Ac₂PmTl₃Se₆ (C2/m, no. 12); r²SCAN+rVV10; electron m* at 3° relative to the a axis: 0.54 m_e; m_e*[010]: 0.86 m_e; effective electron mass at 3° to the ab-plane normal: 1.7 m_e
AuRh₂NiSc₄ (R-3m, no. 166); r2SCAN meta-GGA; ε″ (interband, 0.5 eV): 45; ε″ (interband, 0.75 eV): 21; ε″ (interband, 1 eV): 9.1; ε″ (interband, 1.25 eV): 6.6; ε″ (interband, 1.5 eV): 7.5; ε″ (interband, 2 eV): 7.3
PtLa₂BaTe₅ (P4/mbm, no. 127); HSE06 hybrid DFT; calculated lowest direct bandgap: 0.67 eV; calculated E_g^SOC: 0.66 eV; calculated E_g^dir (with SOC): 0.66 eV
Nb₂Ta₈Hf (C2/m, no. 12); r2SCAN meta-GGA; ρλ product along the least favorable axis: 8.58 ×10⁻¹⁶ Ω m²
Ti6IrBi (Pm-3); r2SCAN meta-GGA; minimum Ti–Ti interatomic distance: 2.40 Å; shortest Ti–Ir distance: 2.84 Å; shortest Ti–Bi distance: 2.91 Å
AgRuF6 (F-43m); r2SCAN meta-GGA; electron effective mass for density of states calculations: 8.4 m_e; 300 K effective density of conduction-band states N_C: 6.2e+20 cm^-3; energy separation to the next conduction band of the same spin: 0.02 eV; hole effective mass: 6.6 m_e; valence band DOS mass: 5.6 m_e; N_v at room temperature: 3.3e+20 cm^-3
KSrHgSb (F-43m), 121Sb Mössbauer spectrum; r²SCAN+rVV10; Sb isomer shift δ (vs. InSb): 0.74 mm/s; Mössbauer quadrupole coupling of antimony: 0.00 mm/s
potassium trifluorocuprate(II) (P4/mbm, no. 127); HSE06 hybrid DFT; maximum magnitude of the atomic-sphere moment μ(Cu): 0.81 μ_B [measured: ordered moment = 0.48 μB (polytype d, for Cu)]